Computed values

Task: estimate the rev-vdW-DF2//r2SCAN+rVV10 result for tetrakis(dimethylamido)hafnium adsorbed on m-ZrO2(-111) hydroxylated with 4.5 bridging OH nm⁻² (1.33 nm² cell) (remark: not checked against measurements; includes a rearrangement of the surface).
Answer: adsorption energy for molecular (undissociated) adsorption, negative if favourable -2.35 eV

Task: estimate the LAK with a full core hole on r2SCAN geometries result for an O atom (neighbours In at 2.05 Å (which has 5 O), In at 2.09 Å (5 O), In at 2.18 Å (6 O); 2.54 Å from the defect) at an O vacancy (charge 0; the missing O was bonded to 4 In; nearest metals In at 1.9 Å, In at 2.1 Å, In at 2.2 Å, In at 2.4 Å and Zn at 3.5 Å) in amorphous In-Zn oxide (In:Zn = 1:1) (1 eV broadening, energy scale calibrated to ZnO's measured peak) (remark: such values missed their lab check; a learned potential made the glass; it may ionize in a larger cell).
Answer: O K-edge absorption onset at a cross section of 0.25 Mb 531.25 eV, normalized first moment of the O K-edge XAS spectrum over 528–548 eV 538.21 eV, X-ray absorption peak energy Ep (O K edge, 1st of 2 peaks) 532.7 eV and absorption peak position E_peak at the O K edge (peak 2 of 2) 537.2 eV